We ran DFT-HSE06 on TiHfMg<sub>2</sub>N<sub>4</sub> (P2/m) and found that its lattice constant a is 5.342 Å, its b lattice parameter is 3.090 Å, its unit-cell parameter c is 5.343 Å, its D<sub>calc</sub> is 6.609 g/cc, its mean nearest-neighbor separation is 2.142 Å and its β (conventional cell) is 109.4 °.
When CrNb<sub>5</sub> (Cmmm) (at 15 GPa) is calculated with DFT-r2SCAN, the lattice constant a is 4.575 Å, the b lattice parameter is 13.08 Å, the unit-cell parameter c is 3.162 Å, the D<sub>calc</sub> is 9.062 g/cc, the mean nearest-neighbor separation is 2.637 Å and the shortest bond length from Cr to its first coordination sphere is 2.594 Å.
When Hg<sub>4</sub>CdMg<sub>2</sub>S<sub>7</sub> (R3m) is calculated with DFT-HSE06, the lattice constant a is 4.139 Å, the unit-cell parameter c is 70.62 Å, the D<sub>calc</sub> is 5.649 g/cc, the mean nearest-neighbor separation is 2.513 Å, the shortest bond length from Cd to its first coordination sphere is 2.541 Å and the maximum first-shell Cd–neighbour separation r<sub>max</sub> is 2.555 Å.
When RbAg2Cl3 (Immm) is calculated with DFT-r2SCAN, the lattice constant a is 4.205 Å, the b lattice parameter is 5.532 Å, the unit-cell parameter c is 13.79 Å, the D<sub>calc</sub> is 4.220 g/cc and the mean nearest-neighbor separation is 2.749 Å.
When α-Ca (+1.5% uniaxial strain along [111]) is calculated with DFT-r2SCAN, the lattice constant a is 5.587 Å, the D<sub>calc</sub> is 1.527 g/cc, the mean nearest-neighbor separation is 3.928 Å, the shortest bond length from Ca to its first coordination sphere is 3.928 Å, the maximum first-shell Ca–neighbour separation r<sub>max</sub> is 3.973 Å and the average transverse strain is -0.206 %. As measured, unstrained Ca (Fm-3m) has a = 5.58 Å. As measured, unstrained Ca (cubic, Fm-3m) has a density of 1.54 g/cm³.
When Pb<sub>3</sub>SnF<sub>4</sub>Br<sub>4</sub> (Cm) (-1.6% uniaxial strain along [010]) is calculated with rVV10, the lattice constant a is 12.25 Å, the b lattice parameter is 8.870 Å, the unit-cell parameter c is 6.656 Å, the D<sub>calc</sub> is 5.878 g/cc, the mean nearest-neighbor separation is 2.583 Å and the shortest bond length from Sn to its first coordination sphere is 2.232 Å.
We ran DFT-r2SCAN on RuMoNbC (P-6m2) and found that its lattice constant a is 3.024 Å, its unit-cell parameter c is 13.45 Å, its D<sub>calc</sub> is 9.413 g/cc and its mean nearest-neighbor separation is 2.283 Å.
We ran DFT-r2SCAN on GaN and found that its lattice constant a is 3.183 Å, its unit-cell parameter c is 5.184 Å, its D<sub>calc</sub> is 6.114 g/cc, its mean nearest-neighbor separation is 1.946 Å and its average distance from Ga to its 4 nearest neighbors is 1.947 Å. As measured, it has a = 3.18, c = 5.17 Å (hexagonal, 300 K) and a density of 6.15 g/cm³ (wurtzite).